Computed values

shorted BaTiO₃-based FeCAP (P4mm phase, (001) orientation) with Au(001) electrodes, 17 cation planes thick, ending in TiO2, fcc Au strained to fit the film, abrupt single-domain model
functional: PBEsol with a finer k-mesh on r²SCAN+rVV10 geometries
remark: the same calculation in HSE06 missed its lab check; sensitive to the k-mesh; carriers spilled into the film in r2SCAN+rVV10, so barriers and fields reflect a pinned band edge, not the interface
electron barrier Φe at the interface with negative bound polarization charge: -0.04 eV
electron barrier Φe at the interface with positive bound polarization charge: -0.25 eV
Φp (P pointing away from the interface): 1.84 eV
hole injection barrier at the electrode to which the polarization points: 2.05 eV

a shorted capacitor of wurtzite GaN (0001) between Ta(110) electrodes, 8 cation planes thick, bcc Ta strained to fit the film, single domain
functional: r²SCAN+rVV10
remark: the same calculation in HSE06 missed its lab check; an interface reacted; carriers spilled into the film in r2SCAN+rVV10, so barriers and fields reflect a pinned band edge, not the interface; in GaN, electron barriers came out too high and hole barriers too low
electron barrier Φe at the interface with negative bound polarization charge: -0.43 eV
electron barrier Φe at the interface with positive bound polarization charge: 1.01 eV
Φp (P pointing away from the interface): 2.72 eV
hole injection barrier at the electrode to which the polarization points: 1.27 eV